Calculated properties

Within r2SCAN on HSE06 geometries, As on Si's site next to interstitial F in diamond cubic Si in Fd-3m (charge +1, spin 1/2, about Cs symmetry, nucleus: Si with 4 Si at 2.32 to 2.35 Å, 2.32 Å from the atom with the most spin, mean of 2 alike) (remark: this charge is never the stable one; probably depends on the cell's size; the isotropic part lacks core polarization) is found to have a Fermi-contact hyperfine coupling a for silicon-29 of -35.0 MHz and an anisotropic ²⁹Si hyperfine constant b (A∥ = a + 2b) of -2.34 MHz.